Relaxed structures from a DFT study of Ru(OH) adsorbed on Al/Ru-terminated RuAl(110)

They can include metastable forms and reference structures, such as a clean host or a free molecule. Learned potentials proposed many of the starting structures, and made any amorphous part.

A slab (Al32HORu33), relaxed in rev-vdW-DF2 with the first 32 atoms held:
67
Lattice="10.3674 0 0 -3.4558 9.7744 0 0 0 22.5" pbc="T T F"
Ru 0.864 1.222 6
Al 3.456 1.222 6
Ru 6.048 1.222 6
Al 8.639 1.222 6
Al 0 3.665 6
Ru 2.592 3.665 6
Al 5.184 3.665 6
Ru 7.776 3.665 6
Ru -0.864 6.109 6
Al 1.728 6.109 6
Ru 4.32 6.109 6
Al 6.912 6.109 6
Al -1.728 8.553 6
Ru 0.864 8.553 6
Al 3.456 8.553 6
Ru 6.048 8.553 6
Al 0 0 8.116
Ru 2.592 0 8.116
Al 5.184 0 8.116
Ru 7.776 0 8.116
Ru -0.864 2.444 8.116
Al 1.728 2.444 8.116
Ru 4.32 2.444 8.116
Al 6.912 2.444 8.116
Al -1.728 4.887 8.116
Ru 0.864 4.887 8.116
Al 3.456 4.887 8.116
Ru 6.048 4.887 8.116
Ru -2.592 7.331 8.116
Al 0 7.331 8.116
Ru 2.592 7.331 8.116
Al 5.184 7.331 8.116
Al 8.602 1.16 10.133
Al 1.774 6.165 10.133
Al 3.448 1.227 10.195
Ru 6.034 1.223 10.209
Al 0.006 3.661 10.168
Al 5.187 3.663 10.211
Ru 4.338 6.107 10.206
Al 6.926 6.098 10.206
Ru 6.055 8.536 10.206
Al -1.725 8.551 10.211
Ru 0.858 8.565 10.209
Al 3.457 8.552 10.23
Ru 0.846 1.238 10.263
Ru 7.805 3.645 10.282
Ru 2.571 3.677 10.263
Ru -0.835 6.088 10.282
Ru 2.62 0.024 12.297
Ru 7.805 0.03 12.308
Ru 4.307 2.409 12.297
Ru 9.434 2.375 12.259
Ru 6.023 4.913 12.301
Ru 0.905 4.976 12.259
Ru 2.573 7.293 12.308
Ru 7.743 7.345 12.302
Al 1.747 2.43 12.441
Al 6.844 2.454 12.369
Al 3.489 4.869 12.357
Al -0.033 7.391 12.369
Al 5.151 7.354 12.353
Al -3.428 9.749 12.357
Al 1.77 9.745 12.356
Al 8.562 4.942 12.465
Ru -0.061 3.709 13.974
O -0.466 3.999 15.795
H -1.219 4.536 16.097

A slab (Al32HORu33), relaxed in rev-vdW-DF2 with the first 32 atoms held:
67
Lattice="10.3674 0 0 -3.4558 9.7744 0 0 0 22.5" pbc="T T F"
Ru 0.864 1.222 6
Al 3.456 1.222 6
Ru 6.048 1.222 6
Al 8.639 1.222 6
Al 0 3.665 6
Ru 2.592 3.665 6
Al 5.184 3.665 6
Ru 7.776 3.665 6
Ru -0.864 6.109 6
Al 1.728 6.109 6
Ru 4.32 6.109 6
Al 6.912 6.109 6
Al -1.728 8.553 6
Ru 0.864 8.553 6
Al 3.456 8.553 6
Ru 6.048 8.553 6
Al 0 0 8.116
Ru 2.592 0 8.116
Al 5.184 0 8.116
Ru 7.776 0 8.116
Ru -0.864 2.444 8.116
Al 1.728 2.444 8.116
Ru 4.32 2.444 8.116
Al 6.912 2.444 8.116
Al -1.728 4.887 8.116
Ru 0.864 4.887 8.116
Al 3.456 4.887 8.116
Ru 6.048 4.887 8.116
Ru -2.592 7.331 8.116
Al 0 7.331 8.116
Ru 2.592 7.331 8.116
Al 5.184 7.331 8.116
Al 5.141 3.605 10.137
Al -1.687 8.611 10.136
Ru 0.857 1.237 10.207
Al 3.455 1.221 10.228
Ru 6.054 1.207 10.208
Al 8.639 1.223 10.209
Al -0.012 3.674 10.203
Ru 2.575 3.667 10.208
Al 1.729 6.109 10.209
Al 6.914 6.113 10.164
Al 3.467 8.544 10.202
Ru 0.88 8.551 10.207
Ru 7.749 3.686 10.273
Ru -0.887 6.125 10.272
Ru 4.347 6.092 10.273
Ru 6.07 8.536 10.271
Ru 6.003 4.823 12.25
Ru 7.748 0.002 12.298
Ru -0.84 2.442 12.299
Ru 4.335 2.465 12.307
Ru 0.877 4.862 12.298
Ru -2.541 7.402 12.267
Ru 2.585 7.353 12.299
Ru -0.885 9.746 12.309
Al 5.151 0.019 12.355
Al 10.342 0.038 12.361
Al 1.756 2.419 12.355
Al 6.931 2.408 12.362
Al 3.417 4.894 12.362
Al 0.045 7.32 12.362
Al -1.671 4.851 12.459
Al 5.134 7.371 12.458
Ru 6.924 6.12 13.98
O 6.934 6.095 15.871
H 7.449 6.761 16.362

A slab (Al32HORu33), relaxed in rev-vdW-DF2 with the first 32 atoms held:
67
Lattice="10.3674 0 0 -3.4558 9.7744 0 0 0 22.5" pbc="T T F"
Ru 0.864 1.222 6
Al 3.456 1.222 6
Ru 6.048 1.222 6
Al 8.639 1.222 6
Al 0 3.665 6
Ru 2.592 3.665 6
Al 5.184 3.665 6
Ru 7.776 3.665 6
Ru -0.864 6.109 6
Al 1.728 6.109 6
Ru 4.32 6.109 6
Al 6.912 6.109 6
Al -1.728 8.553 6
Ru 0.864 8.553 6
Al 3.456 8.553 6
Ru 6.048 8.553 6
Al 0 0 8.116
Ru 2.592 0 8.116
Al 5.184 0 8.116
Ru 7.776 0 8.116
Ru -0.864 2.444 8.116
Al 1.728 2.444 8.116
Ru 4.32 2.444 8.116
Al 6.912 2.444 8.116
Al -1.728 4.887 8.116
Ru 0.864 4.887 8.116
Al 3.456 4.887 8.116
Ru 6.048 4.887 8.116
Ru -2.592 7.331 8.116
Al 0 7.331 8.116
Ru 2.592 7.331 8.116
Al 5.184 7.331 8.116
Al 8.63 1.231 10.146
Al 0.042 3.722 10.127
Al 3.413 8.494 10.127
Al 3.451 1.227 10.2
Ru 2.606 3.662 10.209
Al 5.191 3.661 10.206
Ru -0.867 6.123 10.2
Al 1.73 6.109 10.23
Ru 4.329 6.096 10.209
Al 6.905 6.112 10.199
Al -1.74 8.56 10.209
Ru 0.847 8.553 10.201
Ru 0.819 1.227 10.318
Ru 6.068 1.212 10.26
Ru 7.79 3.651 10.26
Ru 6.026 8.593 10.313
Ru -0.826 2.517 12.241
Ru 4.273 9.715 12.24
Al 5.176 0.017 12.347
Ru 4.3 2.475 12.302
Ru 0.836 4.844 12.303
Ru 6.012 4.897 12.305
Al 8.62 4.895 12.346
Ru -2.551 7.271 12.284
Ru 2.621 7.371 12.305
Ru -0.788 9.749 12.286
Al 1.771 2.424 12.367
Al 6.846 2.491 12.448
Al 3.411 4.919 12.357
Al 0.042 7.297 12.354
Al 5.215 7.298 12.363
Al -3.264 9.643 12.704
Ru 8.721 1.159 13.931
O -0.026 0.086 14.632
H 6.717 9.058 15.161

A slab (Al32HORu33), relaxed in rev-vdW-DF2 with the first 32 atoms held:
67
Lattice="10.3674 0 0 -3.4558 9.7744 0 0 0 22.5" pbc="T T F"
Ru 0.864 1.222 6
Al 3.456 1.222 6
Ru 6.048 1.222 6
Al 8.639 1.222 6
Al 0 3.665 6
Ru 2.592 3.665 6
Al 5.184 3.665 6
Ru 7.776 3.665 6
Ru -0.864 6.109 6
Al 1.728 6.109 6
Ru 4.32 6.109 6
Al 6.912 6.109 6
Al -1.728 8.553 6
Ru 0.864 8.553 6
Al 3.456 8.553 6
Ru 6.048 8.553 6
Al 0 0 8.116
Ru 2.592 0 8.116
Al 5.184 0 8.116
Ru 7.776 0 8.116
Ru -0.864 2.444 8.116
Al 1.728 2.444 8.116
Ru 4.32 2.444 8.116
Al 6.912 2.444 8.116
Al -1.728 4.887 8.116
Ru 0.864 4.887 8.116
Al 3.456 4.887 8.116
Ru 6.048 4.887 8.116
Ru -2.592 7.331 8.116
Al 0 7.331 8.116
Ru 2.592 7.331 8.116
Al 5.184 7.331 8.116
Al 3.502 1.277 10.133
Al 6.874 6.047 10.133
Ru 6.066 1.22 10.206
Al 8.654 1.211 10.206
Ru 7.783 3.649 10.206
Al 0.003 3.664 10.211
Ru 2.586 3.678 10.209
Al 5.185 3.665 10.23
Al 1.72 6.114 10.195
Ru 4.306 6.11 10.209
Al -1.722 8.549 10.168
Al 3.459 8.551 10.211
Ru 0.893 1.2 10.282
Ru -0.882 6.125 10.263
Ru 6.078 8.532 10.282
Ru 0.843 8.564 10.262
Ru 7.751 0.026 12.301
Ru 2.633 0.088 12.26
Ru 4.301 2.406 12.308
Ru 9.471 2.459 12.301
Ru 0.891 4.911 12.297
Ru 6.076 4.917 12.309
Ru 2.579 7.297 12.297
Ru 7.707 7.263 12.258
Al 1.695 2.504 12.369
Al 6.879 2.467 12.353
Al -1.701 4.862 12.357
Al 3.497 4.858 12.356
Al 0.02 7.317 12.441
Al 5.116 7.341 12.369
Al 1.761 9.757 12.357
Al 10.289 0.055 12.464
Ru -1.79 8.596 13.974
O -2.204 8.886 15.793
H -2.954 9.431 16.09

A slab (Al32HORu33), relaxed in rev-vdW-DF2 with the first 32 atoms held:
67
Lattice="10.3674 0 0 -3.4558 9.7744 0 0 0 22.5" pbc="T T F"
Ru 0.864 1.222 6
Al 3.456 1.222 6
Ru 6.048 1.222 6
Al 8.639 1.222 6
Al 0 3.665 6
Ru 2.592 3.665 6
Al 5.184 3.665 6
Ru 7.776 3.665 6
Ru -0.864 6.109 6
Al 1.728 6.109 6
Ru 4.32 6.109 6
Al 6.912 6.109 6
Al -1.728 8.553 6
Ru 0.864 8.553 6
Al 3.456 8.553 6
Ru 6.048 8.553 6
Al 0 0 8.116
Ru 2.592 0 8.116
Al 5.184 0 8.116
Ru 7.776 0 8.116
Ru -0.864 2.444 8.116
Al 1.728 2.444 8.116
Ru 4.32 2.444 8.116
Al 6.912 2.444 8.116
Al -1.728 4.887 8.116
Ru 0.864 4.887 8.116
Al 3.456 4.887 8.116
Ru 6.048 4.887 8.116
Ru -2.592 7.331 8.116
Al 0 7.331 8.116
Ru 2.592 7.331 8.116
Al 5.184 7.331 8.116
Al 5.225 3.723 10.136
Al -1.77 8.492 10.137
Al 3.459 1.225 10.165
Al 8.641 1.222 10.209
Al 0.011 3.656 10.203
Ru 7.792 3.664 10.207
Ru -0.857 6.093 10.208
Al 1.728 6.11 10.209
Ru 4.313 6.123 10.207
Al 6.911 6.108 10.228
Al 3.444 8.56 10.202
Ru 6.031 8.554 10.208
Ru 0.892 1.204 10.274
Ru 6.025 1.237 10.27
Ru 2.615 3.648 10.272
Ru 0.839 8.572 10.272
Ru -0.911 9.711 12.25
Ru 4.37 2.517 12.266
Ru 9.494 2.466 12.3
Ru 0.836 4.892 12.298
Ru 6.027 4.857 12.309
Ru 2.616 7.333 12.299
Ru -2.576 7.353 12.308
Ru 4.33 9.748 12.298
Al 10.326 0.006 12.363
Al 6.955 2.432 12.361
Al 3.43 4.928 12.362
Al 8.607 4.906 12.356
Al 0.019 7.297 12.361
Al 5.213 7.306 12.356
Al 1.674 2.486 12.459
Al 1.781 9.741 12.456
Ru 3.459 1.239 13.98
O 3.419 1.252 15.87
H 3.849 1.978 16.357
